Ca3Re2O7 [I4/mmm] was studied in PBEsol (remark: without LO-TO splitting), where its highest-frequency Γ mode without LO–TO splitting equals 793 cm⁻¹. Within HSE06, MnAl2B2 [P4/mbm] (remark: doubtful; without LO-TO splitting) is found to have a highest-frequency Γ mode without LO–TO splitting of 767 cm⁻¹. CoCu2Pt2Pd4 [Imm2] was studied in PET-OMat-S (machine-learned potential) (remark: without LO-TO splitting), where its highest-frequency Γ mode without LO–TO splitting equals 205 cm⁻¹. Within PET-OMat-S (machine-learned potential), Li3AgLu4Se8 [P-3m1] (remark: without LO-TO splitting) is found to have a highest-frequency Γ mode without LO–TO splitting of 290 cm⁻¹.